Calculated properties

MnFe₃Co₂ (010) (Cmmm, #65), film thickness 17.9 Å | PET-OMat-S (machine-learned potential) | surface energy γ 2.39 J/m^2
zinc-blende indium antimonide (F4̄3m, #216), Ge_In, 1/16 substitution | DFT (r2SCAN) | lattice constant a 6.552 Å | doped-site bond distance d_avg, averaged over the 4 nearest neighbours 2.718 Å | lattice volume change on a per-atom basis -0.252 %
PdTeSe (010) (P2₁/m, #11), film thickness 9.8 Å | HSE12s | theoretical bandgap energy 0.00 eV
Ag2InNiF8 (P2/m), neutral Ag vacancy, 24-atom cell, from the pure elements | hybrid DFT (HSE06) (remark: doubtful: it includes the strain energy of another functional's geometry) | formation enthalpy 2.32 eV
Ag₄Cu₂Ni₃ (Cm, #8) | WC (remark: doubtful: it includes the strain energy of another functional's geometry) | formation energy referenced to the C2/m phases of Ag₄Cu₅ and Ag₄Ni₅ 19.68 meV/atom
Nb5Si3 (Fmmm), Ga substituting for Si (9-fold site), 1 in 12 | SevenNet-0 (machine-learned potential) | ΔE_sub 0.99 eV
L12 PdCu₃ | r2SCAN+SOC | DOS within ~0.4 eV of EF 0.363 states/eV per atom
InAl₅P₃As₃ (P3m1, #156), Sn_Al (site 4 of 5), dopant: Sn, 20% | rMGGAC | DOS within ~0.4 eV of EF 0.207 states/eV per atom
titanium trialuminide, slab model of the (111) surface, thickness ≈ 9 Å, Ir substituted for the outermost Al | DFT (PBEsol) | DOS within ~0.2 eV of EF 0.742 states/eV per atom
Rb2OsF2Cl4 (C2/m), neutral F vacancy, 36-atom cell | DFT (PBEsol) | theoretical E_LUMO − E_HOMO 0.000 eV
AgTeI (010) (C2/m, #12), film thickness 10.5 Å | HISS+SOC (remark: doubtful: it includes the strain energy of another functional's geometry) | surface energy γ 0.37 J/m^2
MgNbOsGa (110) (F4̄3m, #216), film thickness 6.6 Å | MS1 | WF 4.08 eV